First-principles data

Calculations on the neutral Gd vacancy in GdS (#225) (32-atom cell, Gd-rich) with PET-OMat-S (machine-learned potential) (remark: not the ground state) yield a formation energy E_f of 1.71 eV.